Calculated properties

At the ωB97M-V/SMD//B3LYP-D4 level, the aqueous oxidation of the Si-As bond of SiF3-AsH2 (a cluster model of arsenic-doped silicon) by HO2⁻ (3 further explicit waters, etchant at 1 mol/L, multistep oxidation) (remark: this method missed its lab check; no saddle was found, so a constrained structure stands in for it) shows an electronic energy of the first saddle point (Si–O bond formation) measured from the separated reactants of -22.3 kJ/mol.
At the ωB97M-V/SMD//B3LYP-D4 level, the Ge–Si bond oxidation reaction between Ge(OH)₃-SiH₃ (cluster representation of SiGe) and the aqueous H₂O₂/HCl system (3 further explicit waters, etchant at 1 mol/L, its parts already together, multistep oxidation) (remark: this method missed its lab check; no saddle was found, so a constrained structure stands in for it) shows an electronic energy of the first transition state relative to the separated reactants (Si-O forms, Ge-Si breaks and H transfer) of -24.6 kJ/mol and an electronic energy of TS3 (Si-O bond cleavage) relative to the separated reactants of -57.3 kJ/mol.
At the ωB97M-V/SMD//B3LYP-D4 level, aqueous germanium–germanium bond oxidation in the GeH₂(OH)–GeH₃ cluster model of Ge with ClO⁻ as the oxidant (3 further explicit waters, etchant at 1 mol/L, multistep oxidation) (remark: this method missed its lab check; no saddle was found, so a constrained structure stands in for it) shows an electronic energy of the first saddle point (Ge–O bond formation) measured from the separated reactants of -26.2 kJ/mol.
At the ωB97M-V/SMD//B3LYP-D4 level, the aqueous cleavage of the Zn-O bond of Zn(OH)(H2O)2-OSn(OH)3 (a cluster model of an oxide of In, Ga, Zn or Sn, such as IGZO or ITO) by F⁻ (3 further explicit waters, etchant at 1 mol/L, a path on which the metal first binds the new group) (remark: this method missed its lab check; includes the metal's uptake of water; the metal may hold too few waters; forms with a further bridge, which can be much lower, were left out) shows an electronic energy of the first saddle point (Zn–F bond formation) measured from the separated reactants of -155.5 kJ/mol.
According to ωB97M-V/SMD//B3LYP-D4, the aqueous cleavage of the Si-C bond of SiF3-CH=CH2 (a cluster model of a low-k film, as made or after a plasma) by HF2⁻ (3 further explicit waters, etchant at 1 mol/L, associative path) (remark: this method missed its lab check; no saddle was found, so a constrained structure stands in for it) has an electronic energy of the first saddle point (Si–F bond formation) measured from the separated reactants of -21.2 kJ/mol.
At the ωB97M-V/SMD//B3LYP-D4 level, the aqueous-phase oxidation of Ga(OH)₂(H₂O)-AsH₂ (a cluster representing GaAs) at the Ga-As bond by the HO₂⁻ ion (3 further explicit waters, etchant at 1 mol/L, multistep oxidation) (remark: this method missed its lab check; probably too high, as this functional overestimates saddles with a long O-O bond; includes the metal's uptake of water; the metal may hold too few waters) shows an electronic energy of the first transition state relative to the separated reactants (As-O forms and O-O breaks) of -2.9 kJ/mol.
At the ωB97M-V/SMD//B3LYP-D4 level, the aqueous cleavage of the Si-Si bond of SiF3-SiF3 (a cluster model of silicon) by HF2⁻ (3 further explicit waters, etchant at 1 mol/L, associative path) (remark: this method missed its lab check; no saddle was found, so a constrained structure stands in for it) shows an electronic energy of the first saddle point (Si–F bond formation) measured from the separated reactants of -82.7 kJ/mol.